Calculated properties

Compound, Space group, Method, Result
BaInO3, No. 221, HSE06, density of states within about 0.4 eV of the Fermi energy 0.524 states/eV per atom
Al5As5Ga2P2, No. 160, r2SCAN, direction-averaged hole mass mh (harmonic mean) 0.262 m_e